r2SCAN on r2SCAN+rVV10 geometries predicts that a surface O atom (bonded to 3 Si; 3.7 Å below the adsorbate-free surface's top heavy atom) beside reacted CO2 (inserted into a surface Si-O bond) on dried a-SiO2 with strained, exposed Si atoms and 1.4 free OH groups per nm² (coverage 0.69 per nm²) (remark: one small patch, and a learned potential made the glass; the surface is metastable, as it has a lower form; other products may be lower) has a net Bader charge of the oxygen atom in the ground state of -1.66 e and an atoms-in-molecules (AIM) charge on O with the core vacancy present and its charge counted of -0.98 e.
r²SCAN gives the W_i defect in monoclinic hafnium oxide (space group #14) (charge +2, atom: O with 1 W at 2.16 Å, 4 Hf at 2.18 to 2.82 Å and 1 O at 2.60 Å, 2.2 Å from the defect) a net Bader charge on O in the ground state of -1.33 e and a shift in the QTAIM atomic charge of O from its value in the defect-free crystal of 0.02 e.